Simulation summary

| Crystal | Space group | Case | Method | Remark | Result | expt. |
|---|---|---|---|---|---|---|
| Hf2TiCN2(010) surface | Imm2, #44 | 4.5 Å film | r2SCAN meta-GGA | - | average DOS within approximately ±0.2 eV of the Fermi level 0.449 states/eV per atom | - |
| Hf2TiC3(010) surface | Cmmm, #65 | 6.8 Å film | DFT (PBEsol) | - | average DOS within approximately ±0.2 eV of the Fermi level 0.236 states/eV per atom | - |
| Ir2Pd2GeSi | P3m1 | (11-20) surface, 8.2 Å film | DFT (PBE) | - | average DOS within approximately ±0.2 eV of the Fermi level 0.671 states/eV per atom | - |
| AgAl3(100) surface | C2/m, #12 | 14.3 Å film | PBE+D3(BJ) | doubtful: the k-mesh, or the interpolation on it, may be too coarse | average DOS within approximately ±0.2 eV of the Fermi level 0.406 states/eV per atom | - |
| cubic VC(001) surface | - | 6.2 Å film | DFT (PBEsol) | - | average DOS within approximately ±0.2 eV of the Fermi level 0.574 states/eV per atom | - |
| AgAl | R-3m | (11-20) surface, 5.8 Å film | DFT (PBEsol) | - | average DOS within approximately ±0.2 eV of the Fermi level 0.320 states/eV per atom | - |
| EuGeN2 | P3m1, #156 | - | DFT (PBEsol) | doubtful | average DOS within approximately ±0.2 eV of the Fermi level 0.840 states/eV per atom; spin polarization near EF 87.89 % | - |
| TiW(100) surface | Cmmm, #65 | 7.9 Å film | r2SCAN meta-GGA | - | average DOS within approximately ±0.2 eV of the Fermi level 1.200 states/eV per atom | - |
| ReSTe | R3m, #160 | - | r2SCAN+rVV10 | - | average DOS within approximately ±0.2 eV of the Fermi level 0.765 states/eV per atom; mean Fermi velocity ⟨vF⟩ 3.052 10⁵ m/s | - |
| NbSSe | R3m, #160 | two-dimensional crystal, 1 layer | vdW-DF-cx | - | average DOS within approximately ±0.2 eV of the Fermi level 0.931 states/eV per atom | - |
| ε-TiH2(101) surface | I4/mmm, #139 | 12.6 Å film | DFT (PBE) | - | average DOS within approximately ±0.2 eV of the Fermi level 0.497 states/eV per atom | - |
| HfPtSi2 | Pmc21 | (010) surface, 6.8 Å film | optB88-vdW | - | average DOS within approximately ±0.2 eV of the Fermi level 0.711 states/eV per atom | - |
| Mn2Fe2Co(100) surface | C2/m, #12 | 11.5 Å film | r2SCAN meta-GGA | - | average DOS within approximately ±0.2 eV of the Fermi level 0.818 states/eV per atom; spin polarization near EF 12.79 %; highest spin magnetic moment among all atomic sites 3.665 Bohr magnetons | - |
| CeHfN2(110) surface | P4/mmm, #123 | 7.1 Å film | DFT (PBEsol) | doubtful | average DOS within approximately ±0.2 eV of the Fermi level 0.669 states/eV per atom | - |
| Sr | - | (10-10)-oriented film, about 11 Å thick | DFT (PBEsol) | doubtful: the average over energy may be far from the value at the Fermi level itself, and can even change the other way | average DOS within approximately ±0.2 eV of the Fermi level 1.508 states/eV per atom | - |
| W | - | (110)-oriented film, about 9 Å thick | DFT-LDA | - | average DOS within approximately ±0.2 eV of the Fermi level 0.720 states/eV per atom | - |
| ZrWGe2Si2(010) surface | Amm2, #38 | 9.5 Å film | DFT (PBE) | doubtful | average DOS within approximately ±0.2 eV of the Fermi level 0.583 states/eV per atom | - |
| FeNiB2(100) surface | Pmn21, #31 | 4.6 Å film | DFT (PBE) | doubtful | average DOS within approximately ±0.2 eV of the Fermi level 0.560 states/eV per atom | - |
| TaS | P-6m2, #187 | - | BLYP | - | average DOS within approximately ±0.2 eV of the Fermi level 0.604 states/eV per atom; mean Fermi velocity ⟨vF⟩ 6.296 10⁵ m/s | - |
| MnP-type PtSi | - | - | DFT (PBE) | - | average DOS within approximately ±0.2 eV of the Fermi level 0.234 states/eV per atom | - |
| RuO2(100) surface | P42/mnm, #136 | 8.9 Å film | DFT (PBE) | - | average DOS within approximately ±0.2 eV of the Fermi level 0.556 states/eV per atom | - |
| CoCuSi4(11-20) surface | R-3m, #166 | 7.7 Å film | DFT (PBEsol) | - | average DOS within approximately ±0.2 eV of the Fermi level 0.321 states/eV per atom | - |
| Cu3Au-type VPt3 | - | - | r2SCAN meta-GGA | - | average DOS within approximately ±0.2 eV of the Fermi level 0.929 states/eV per atom; spin polarization near EF 61.99 %; highest spin magnetic moment among all atomic sites 1.665 Bohr magnetons | VPt3 (phase not stated): ordered moment 1 μB (for V, 1.7 K, atomically ordered) |
| TiS2 | P-3m1, #164 | two-dimensional crystal, 5 layers | PBE+D3(BJ) | - | average DOS within approximately ±0.2 eV of the Fermi level 0.166 states/eV per atom | - |